Calculated properties

1. MgVO3 in Cmcm, W substituting for V, 1 in 8: r2SCAN+rVV10 (remark: doubtful: it includes the strain energy of another functional's geometry) substitution energy 3.54 eV
2. tetragonal ordered Ta2W2.5Mo0.5 in P4/mmm, no. 123: DFT-PBEsol atomic volume 16.3 Å³ per atom
3. monoclinic ordered In0.6Ga0.4P(100) surface in C2, no. 5, 13.5 Å film: DFT-r2SCAN surface energy 1.22 J m⁻²
4. RuCo2Ni in R3m, (11-20) surface, 6.3 Å film: DFT-PBEsol N(E) within ~0.2 eV of EF 1.352 states/eV per atom, spin polarisation of the electronic states near the Fermi level -36.17 %, largest atomic spin magnetic moment 1.871 Bohr magnetons
5. tetragonal FeCo4Ni4(001) surface in I4/mmm, no. 139, 6.9 Å film: rev-vdW-DF2 N(E) within ~0.2 eV of EF 1.394 states/eV per atom, spin polarisation of the electronic states near the Fermi level -74.21 %, largest atomic spin magnetic moment 2.957 Bohr magnetons
6. trigonal MgLaCuP2(11-20) surface in P3m1, no. 156, 6.2 Å film: DFT-HSE06 calculated bandgap 1.10 eV
7. orthorhombic LiAlSnSe4 in Imma, no. 74: SCAN (remark: doubtful: it includes the strain energy of another functional's geometry) formation energy -0.82 eV/atom
8. Ti3NbS8 in P-3m1: r2SCAN+D3(BJ) N(E) within ~0.4 eV of EF 0.367 states/eV per atom, TiS2–NbS2 mixing energy (P-3m1 endmembers as reference) 3.202 meV/atom